DFT results

Hf2Nb4CN5 (space group P3m1, No. 156), neutral missing Hf atom (next to 6 N), 48-site supercell, all Δμ = 0 relative to the elemental phases; DFT-r2SCAN; defect formation energy: 2.32 eV
LiScRhSb (space group F-43m, No. 216), neutral missing Sb atom, 64-site supercell, all Δμ = 0 relative to the elemental phases; DFT (LDA) (remark: doubtful: it includes the strain energy of another functional's geometry); defect formation energy: 4.69 eV
MoPd6Zn (space group P4/mmm, No. 123), neutral missing Mo atom, 32-site supercell, all Δμ = 0 relative to the elemental phases; DFT-HSE06 (remark: doubtful: it includes the strain energy of another functional's geometry); defect formation energy: 1.29 eV
Si5C (space group P-4m2), neutral Si vacancy (site 2 of 6), 48-atom cell, C-rich; TM (remark: doubtful: it includes the strain energy of another functional's geometry); defect formation energy: 2.36 eV
Ta2Ge (space group I4/mcm, No. 140), neutral missing Ge atom, supercell of 24 atoms, under tantalum-rich conditions; DFT-r2SCAN; defect formation energy: 1.27 eV
RhPt5Zn6 (space group P2/m), neutral Pt vacancy (next to 4 Pt and 8 Zn), 24-atom cell, from the pure elements; PET-OMAD-S (machine-learned potential); defect formation energy: 1.39 eV
TiNb5C3 (space group R3, No. 146), neutral missing Ti atom, 36-site supercell, all Δμ = 0 relative to the elemental phases; DFT-r2SCAN; defect formation energy: 5.16 eV
HfSn3S6Se2 (space group P3m1, No. 156), neutral interstitial Sn, 36-site supercell, all Δμ = 0 relative to the elemental phases; rev-vdW-DF2; defect formation energy: 0.12 eV